Computed values

Crystal; System; Method; Remark; Kinetic energy of the slab (at 243.5 fs) [eV]; Kinetic energy of the slab (at 369.5 fs) [eV]
clean Si(100)-p(2×2) with buckled dimers; one impact of a neutral 50 eV Ar atom, incident at 30° from the normal, on a line that passes 0.40 Å from Si 0.7 Å below the top and 1.33 Å from Si 1.4 Å below the top, slab at 0 K, depths below the host's highest atom, negative above it; r²SCAN molecular dynamics; one trajectory, not a mean; 7.71; 6.53